DFT results

1. AgZn2InO4 (space group I-42m), -3% uniaxial strain along [110]: r2SCAN+D4+SOC strain-induced change in total energy 2.887 meV per atom, uniaxial stress σ (positive in tension) -2.270 GPa
2. InGa2PAs2 (space group I-4m2): r2SCANh calculated E_gap 1.4 eV